Si: silicon with 2 B added and 3 Si removed, in charge state −1, structure 048230
functional: PBEsol
E_rel (start = 0): 0.33 eV